{"formula": "SiO2 (amorphous, free surface OH: 1.4 nm⁻²)", "case": "etch step (*O)3Si(OH) + HF(g) + NH3(g) → (*O)2SiF(OH) + *OH + NH3(g) (HF breaking the Si-O back bond, with NH3 as the proton's relay), surface Si with pre-reaction bonds to O of 1.62, 1.64, 1.64 and 1.66 Å, of which the 1.66 Å one breaks, lateral cell area 1.45 nm²", "xc": "transition-state theory on r2SCAN+rVV10", "remark": "this method missed its lab check on barriers; a higher saddle may lie on the way; one patch of a glass that a learned potential made; one site of one small amorphous model; the barrier may be largely the molecule's release from another site; the saddle may be that of another motion; the surface is metastable, as it has a lower form", "decadic logarithm of the barrier-crossing rate constant in s⁻¹ from the adsorbed state at 25 °C": -4.5, "decadic logarithm of the barrier-crossing rate constant in s⁻¹ from the adsorbed state at 250 °C": 3.1, "decadic logarithm of the barrier-crossing rate constant in s⁻¹ from the adsorbed state at 600 °C": 7.2}